First-principles data

RPBE at r2SCAN's lattice gives a Ta-for-Hf substitution complexed with a N-for-O substitution in hafnium(IV) oxide (Pca21, orthorhombic) (charge state +2, 3-fold coordinated O site, C1 symmetry) a N–O bond length at the defect of 1.561 Å.